Simulation summary

amorphous Ga2O3 (a-Ga2O3), Ga atom (bonded to 4 O; 2.42 Å from the defect) at interstitial H (charge -1; as a hydroxyl; nearest metals Ga at 2.4 Å, Ga at 2.4 Å, Ga at 2.5 Å, Ga at 3.0 Å and Ga at 3.2 Å) by r²SCAN (remark: such values missed their lab check; a learned potential made the glass; metals trap two of the electrons) -> ⁷¹Ga quadrupole coupling constant (C_Q) 19.1 MHz, quadrupolar asymmetry parameter ηQ 0.65
amorphous ternary oxide containing gallium and zinc in a mole ratio of 5 to 1, Ga atom (bonded to 4 O at 1.84 to 1.90 Å) (the lower in coupling of 2 such), defect-free, quenched sample 7 by HSE06 on r²SCAN geometries (remark: such values missed their lab check; a learned potential made the glass; the sign means little, as η is near 1) -> ⁷¹Ga quadrupole coupling constant (C_Q) 15.2 MHz
amorphous In-Ga oxide (In:Ga = 2:1), Ga atom (bonded to 5 O; 3.91 Å from the defect) at an O vacancy holding one H (charge +1; as H on metal; the missing O was bonded to 2 In and 2 Ga; nearest metals Ga at 2.0 Å, In at 2.0 Å, In at 2.2 Å, Ga at 2.5 Å and Ga at 3.7 Å) by LAK on r²SCAN geometries (remark: such values missed their lab check; a learned potential made the glass) -> ⁷¹Ga quadrupole coupling constant (C_Q) 13.8 MHz
amorphous ternary oxide containing gallium and zinc in a mole ratio of 1 to 1, Ga atom (bonded to 4 O; 3.04 Å from the defect) at an O vacancy holding one H (charge +1; as H on metal; the missing O was bonded to 1 Ga and 2 Zn; nearest metals Zn at 1.7 Å, Zn at 2.0 Å, Ga at 2.9 Å, Ga at 3.0 Å and Ga at 3.4 Å) by HSE06 on r²SCAN geometries (remark: such values missed their lab check; a learned potential made the glass) -> ⁷¹Ga quadrupole coupling constant (C_Q) 15.0 MHz
amorphous Ga-Zn oxide (Ga:Zn = 2:1), Ga atom (bonded to 4 O at 1.82 to 1.90 Å) (the 2nd highest in coupling of 4 such), defect-free, quenched sample 7 by HSE06 on r²SCAN geometries (remark: such values missed their lab check; a learned potential made the glass) -> ⁷¹Ga quadrupole coupling constant (C_Q) 15.8 MHz
amorphous ternary oxide containing indium and gallium in a mole ratio of 1 to 5, Ga atom (bonded to 4 O at 1.79 to 1.89 Å) (the lower in coupling of 2 such), defect-free, quenched sample 6 by HSE06 on r²SCAN geometries (remark: such values missed their lab check; a learned potential made the glass) -> ⁷¹Ga quadrupole coupling constant (C_Q) -21.4 MHz
amorphous indium gallium zinc oxide with an atomic ratio of In:Ga:Zn = 1:4:1, Ga atom (bonded to 5 O; 3.53 Å from the defect) at interstitial H (charge +1; as a hydroxyl; nearest metals Ga at 2.4 Å, Zn at 2.5 Å, In at 2.6 Å, In at 2.8 Å and Zn at 3.4 Å) by LAK on r²SCAN geometries (remark: such values missed their lab check; a learned potential made the glass) -> ⁷¹Ga quadrupole coupling constant (C_Q) 8.7 MHz
amorphous ternary oxide containing indium and gallium in a mole ratio of 1 to 2, Ga atom (bonded to 5 O; 3.42 Å from the defect) at an O vacancy (charge 0; the missing O was bonded to 3 Ga; nearest metals Ga at 1.5 Å, In at 2.2 Å, Ga at 2.8 Å, Ga at 2.9 Å and Ga at 3.4 Å) by HSE06 on r²SCAN geometries (remark: such values missed their lab check; a learned potential made the glass) -> ⁷¹Ga quadrupole coupling constant (C_Q) 17.9 MHz
amorphous indium gallium zinc oxide with an atomic ratio of In:Ga:Zn = 1:2:1, Ga atom (bonded to 4 O; 3.52 Å from the defect) at an O vacancy (charge 0; the missing O was bonded to 1 In and 3 Ga; nearest metals Ga at 1.4 Å, In at 2.0 Å, Ga at 2.3 Å, Ga at 2.6 Å and Ga at 3.5 Å) by HSE06 on r²SCAN geometries (remark: such values missed their lab check; a learned potential made the glass) -> ⁷¹Ga quadrupole coupling constant (C_Q) 10.7 MHz